First-principles data

Calculations on V6WGe (space group Pm-3) with r2SCAN yield a resistivity at 300 K of 94.3 μΩ cm. With HSE06, we obtain for Lu2ScSn3O6 (space group C2/m) a calculated band gap of 0.00 eV. With HSE06, we obtain for AuNbHf2 (space group P4/mmm, tetragonal) a density of states within about 0.4 eV of the Fermi level of 0.795 states/eV per atom and a highest zone-centre vibration of the computed cell of 197.7 cm⁻¹. With HSE06, we obtain for Rb2H2SSe (space group Pm, monoclinic) a calculated smallest direct gap of 3.934 eV.